compound	symmetry	case	functional	remark	result
Co3 Ir1(11-20) surface	P-6m2, hexagonal	slab thickness = 6.4 Å	r2SCAN meta-GGA	-	net magnetization 1.57 μB/atom
Ag3 Sn1	Cmcm, orthorhombic	-	DFT (PBEsol)	doubtful	near-Fermi-level density of states (DOS, window half-width ≈ 0.4 eV) 0.297 states/eV per atom
Co7 Ti5	P-3m1, trigonal	-	DFT (PBEsol)	-	elastic stiffness constant C13 145.7 GPa; elastic stiffness constant C33 344.2 GPa; elastic stiffness constant C44 57.06 GPa; highest spin magnetic moment among all atomic sites 0.850 μB; Voigt-Reuss-Hill Poisson ratio ν_VRH 0.321; longitudinal wave velocity of the polycrystalline aggregate 6.560 km/s
Ga1 Ir3 Sc2	P-3m1, trigonal	-	DFT (PBEsol)	-	elastic stiffness constant C33 345.2 GPa; elastic stiffness constant C44 89.90 GPa; Voigt-Reuss-Hill Poisson ratio ν_VRH 0.296; longitudinal wave velocity of the polycrystalline aggregate 4.970 km/s; transverse sound velocity vt of the polycrystalline aggregate 2.675 km/s; elastic Debye temperature θD 358.5 K